Simulation summary

According to ωB97M-V//ωB97X-D3(BJ), gaseous POCl (name: chlorooxophosphorus) has a contribution of oxygen 2p atomic orbitals to the molecular orbital that loses an electron on vertical ionization of 41 %, a contribution of chlorine 3p atomic orbitals to the molecular orbital that loses an electron on vertical ionization of 26 %, a contribution of phosphorus 3s atomic orbitals to the molecular orbital that loses an electron on vertical ionization of 17 %, a contribution of phosphorus 3p atomic orbitals to the molecular orbital that loses an electron on vertical ionization of 12 % and a root-mean-square (RMS) radius of the orbital from which the electron is removed in vertical ionization of 1.7 Å.
At the ωB97M(2) with measured sublimation enthalpies level, the reaction Ir(cod)Cp(g) + 13 (CH3)2NNH2(g) → Ir(s) + 13 CH3NCH2(g) + 13 HCN(g) + 43/2 H2(g) (cod: 1,5-cyclooctadiene) (remark: the same calculation in ωB97M-V missed its lab check) shows an enthalpy of reaction at 298 K of 17.41 eV.